Crystal & Symmetry & Method & Remark & Debye temperature from elastic constants [K] \\
\hline
Rh4Ni & Immm & PBEsol & - & 495.8 \\
triclinic BaLaZnNbO6 & P1 & HSE06 & - & 423.6 \\
Hf2MoPd & P4/mmm & HSE06 & - & 265.0 \\
ZrBiSe & Immm & PBEsol & - & 182.3 \\
tetragonal LaAuO & P4/nmm & HISS & - & 193.8 \\
rhombohedral Lu2Al2GaN5 & R-3m & HSE06 & - & 555.4 \\
RaSrF2 & R-3m & PBEsol & - & 186.6 \\
CsLi2BiBr6 & R-3 & PBEsol & - & 127.5 \\
trigonal WRuN2 & P3m1 & HSE06 & doubtful: it relaxed to a cell whose proportions differ from the given one's by over 8% & 386.9 \\
tetragonal Ti2Rh2AsP & P-4m2 & optB88-vdW & - & 371.8 \\
monoclinic Ge5Se6 & C2/m & MACE-MPA-0 (machine-learned potential) & - & 234.7 \\
CsKNa2S2 & P4mm & PBEsol & - & 213.0 \\
tetragonal Ir2InCd & P4/mmm & HSE06 & - & 295.7 \\
monoclinic K2MgZn2Se4 & C2/m & PBEsol & - & 232.9 \\
tetragonal ordered CdS0.4Te0.6 & I-4m2 & PBEsol & - & 176.1 \\
orthorhombic Ni3Cu2Ge & Cmmm & PBEsol & - & 426.8 \\
tetragonal HfVAl2 & P4/mmm & PBEsol & - & 414.8 \\
orthorhombic TaCoNi & Imma & EAM (force field) & - & 334.5 \\
monoclinic Y4GePTe2 & P2/m & PET-OMat-S (machine-learned potential) & - & 298.2 \\
tetragonal TaRh & P4/mmm & r2SCAN & - & 322.2 \\
monoclinic Ca4PCl5 & C2/m & r2SCAN & - & 286.6 \\
tetragonal Sr2TiO3F2 & P4/nmm & PBEsol & - & 416.0 \\
CsK2I3 & P-3m1 & vdW-DF2 & - & 119.9 \\
orthorhombic Sr2Mn2SnGe & Imma & PET-OMat-S (machine-learned potential) & not the ground state & 229.4 \\
rhombohedral Ga3AlN2P2 & R3m & PBEsol & - & 467.1 \\
orthorhombic RbBa2TaO5 & Immm & HSE06 & - & 304.9 \\
orthorhombic La2Pt2Zn & Immm & r2SCAN & - & 191.5 \\
tetragonal ordered BaSe0.8Te0.2 & I4/m & HSE06 & - & 204.5 \\
YIn2AlN4 & Cmmm & PBEsol & - & 555.6 \\
tetragonal PtPd2Li & P4/mmm & HSEsol & - & 299.4 \\
monoclinic gadolinium pyrosilicate & C2/m & HSE06 & - & 459.4 \\
monoclinic Ga2AlN2As & Cm & PET-OMAD-S (machine-learned potential) & - & 490.1 \\